Simulation summary

When WSi₂N₄ (space group #160) is calculated with HSE, the theoretical bandgap is 2.98 eV. We ran r²SCAN on TlAsTeO₆ (space group #74) and found that its theoretical bandgap is 1.40 eV.